- the reaction Ru(cymene)* + O* → Ru* + cyclo[C(CH(CH3)2)CHCHC(CH3)(O)CHCH]* on Ru(10-15), cymene: p-cymene: harmonic transition-state theory on rev-vdW-DF2 (remark: this method missed its lab check on barriers; an adsorbate's ring lies on the surface, and has nearly left its metal; only an estimate, as no saddle converged) 200 °C forward rate constant per site at unit coverages, log10(k/s⁻¹) -19.2, 300 °C forward rate constant per site at unit coverages, log10(k/s⁻¹) -13.7, 400 °C forward rate constant per site at unit coverages, log10(k/s⁻¹) -9.8
- the reaction CH3CH2I* → CH3CHI* + H* on Ir(111) precovered with 1.9 (EtCp) per nm², 1.61 nm² cell: harmonic transition-state theory on RPBE//rev-vdW-DF2 (remark: may be too fast, as any rise to the separated fragments isn't counted; a reactant or product has no intact minimum) log₁₀ of the forward rate constant k_f (s⁻¹) at 200 °C -4.5, log₁₀ of the forward rate constant k_f (s⁻¹) at 300 °C -1.6, log₁₀ of the forward rate constant k_f (s⁻¹) at 400 °C 0.5